Calculated properties

Q: What does DFT (PBEsol) give for Mg2Ni3Si Laves phase (at the r2SCAN equilibrium geometry)?
A: The ⟨v_F⟩ is 4.30 ×10⁵ m/s.

Task: estimate the r2SCAN+SOC result for Cu5Sn2Te7 [C2] (structure optimized with r2SCAN, axes chosen so that a > c > b) (remark: without dispersion, so weakly bound layers or chains may lie too far apart).
Answer: ⟨v_F⟩ 4.23 ×10⁵ m/s

Q: What does DFT (PBEsol) give for Sr3Al2Si2 [Immm] (crystal structure from r²SCAN, cell edges a, b, c in order of increasing length)?
A: The ⟨v_F⟩ is 4.52 ×10⁵ m/s.

Q: What does r2SCAN+SOC give for LaPdAs [P6_3/mmc] (at the r2SCAN equilibrium geometry)?
A: The ⟨v_F⟩ is 3.64 ×10⁵ m/s.

Task: estimate the hybrid DFT (HSE06) result for SnMo6Se8 [R-3] (r2SCAN structure).
Answer: ⟨v_F⟩ 2.31 ×10⁵ m/s

Q: What does LAK give for Pd5InP [P4/mmm] (at the r2SCAN equilibrium geometry)?
A: The ⟨v_F⟩ is 7.01 ×10⁵ m/s.

Task: estimate the LAK result for mitrofanovite Pt3Te4 (at the r2SCAN equilibrium geometry) (remark: without dispersion, so weakly bound layers or chains may lie too far apart).
Answer: ⟨v_F⟩ 7.39 ×10⁵ m/s

Q: What does DFT (PBEsol) give for HgCd2 [I4/mmm] (r2SCAN structure)?
A: The ⟨v_F⟩ is 13.9 ×10⁵ m/s.